## (10-10)-oriented hexagonal HfSi surface (P63/mmc), 6.4 Å slab
PBEsol results
work function Φ: 4.5 eV